spinel Ni₃S₄, neutral V_S, S-rich
functional: r2SCAN
defect formation energy: 1.57 eV